Calculated properties

According to r²SCAN+D3(BJ), neutral interstitial O (O_i) in La3Zn2Sn2 [No. 71] (35-atom supercell) has a density of states within about 0.4 eV of the Fermi level of 0.691 states/eV per atom.
According to r²SCAN, a neutral Zn vacancy defect (v_Zn) in Ta2MoZn [No. 123] (32-atom supercell) has a density of states within about 0.4 eV of the Fermi level of 0.520 states/eV per atom.
According to HISS+SOC, Hf2ZrPt3Al3 [Amm2] (remark: doubtful: the cells may differ in a second way, such as a distortion that only some of them made, so their differences needn't come from the stated change) has a density of states within about 0.4 eV of the Fermi level of 0.440 states/eV per atom.
At the v2-sregTM level, a neutral Hf vacancy (6-fold site) in Hf2Ti3Al2C3 [R3m] (40-atom cell) shows a density of states within about 0.4 eV of the Fermi level of 0.397 states/eV per atom.
According to r²SCAN+rVV10, Nb substituting for Mo in Ti2WMoTe8 [Pmm2] (1 in 4) has a density of states within about 0.4 eV of the Fermi level of 0.639 states/eV per atom.
At the AM05 level, La2GaAl7 [P-4m2] shows a density of states within about 0.4 eV of the Fermi level of 0.470 states/eV per atom.
At the SOGGA level, Cl at the As position (Cl_As) in B8 AlAs (sublattice concentration 1/18) shows a density of states within about 0.4 eV of the Fermi level of 0.174 states/eV per atom.
At the LDA level, Sb at the Al position (Sb_Al) in Co2AlSi2 [No. 164] (sublattice concentration 1/6) shows a density of states within about 0.4 eV of the Fermi level of 0.280 states/eV per atom.
At the HISS level, La2Pd4CuGa3 [No. 115] shows a density of states within about 0.4 eV of the Fermi level of 0.508 states/eV per atom.
According to r²SCAN+rVV10, Ti at the Mo position (Ti_Mo) (12-fold site) in Mo3Al8 [No. 12] (sublattice concentration 1/9) has a density of states within about 0.4 eV of the Fermi level of 0.330 states/eV per atom.
At the TM level, SrPd3Au2 [No. 191] shows a density of states within about 0.4 eV of the Fermi level of 0.591 states/eV per atom.
At the r²SCAN+D3(BJ)-ATM level, the neutral C self-interstitial (C_i) in Zr4C3Si [No. 194] (64-atom supercell) shows a density of states within about 0.4 eV of the Fermi level of 0.221 states/eV per atom.